Computed values

Na2HfCl2Br4 (C2/m)
functional: MS2
remark: doubtful: it includes the strain energy of another functional's geometry
ΔHf: -1.73 eV per atom

HfSn2S6 (R-3)
functional: optB88-vdW
ΔHf: -0.95 eV per atom

ScNbMn2 (P4/mmm)
functional: PET-OMat-S (machine-learned potential)
ΔHf: -0.04 eV per atom

SnPbGe2Si8 (P1), +2.4% biaxial strain in the (010) plane
functional: r2SCAN
longest Ge–X distance (X = first-shell neighbor): 2.751 Å
(010) out-of-plane strain: -1.237 %

Ta2Ti3Ir (R-3m)
functional: AM05
electronic density of states near the Fermi level (within about 0.4 eV): 0.837 states/eV per atom

Li2AgAuZrS4 (I222)
functional: r2SCAN
⟨ε∞⟩: 5.305
long-wavelength refractive index n∞ averaged over polarisation directions: 2.303

ScAuZn2 (I4/mmm), on the lattice of ScIrZn2
functional: vdW-DF3-opt1
electronic density of states near the Fermi level (within about 0.2 eV): 0.516 states/eV per atom
mean carrier speed at the Fermi energy: 4.451 10⁵ m/s

beta-NiMn
functional: LDA (VWN)
total magnetic moment per atom: 2.16 Bohr magnetons per atom

K3SeO4H (P-43m)
functional: LDA
average volume per atom: 18.0 Å^3/atom

BeCdHgTe3 (Cm)
functional: PBEsol
compression modulus: 46 GPa

YScGe2 (Pm)
functional: LDA (VWN)
remark: doubtful: it includes the strain energy of another functional's geometry
ΔE_mix vs. Cmcm ScGe and Cmcm YGe: 30.90 meV/atom

Pd2AgSn (Fm-3m)
functional: MACE-MPA-0 (machine-learned potential)
frequency of the lowest Γ-point optical mode (negative values denote imaginary frequencies): 102.3 cm⁻¹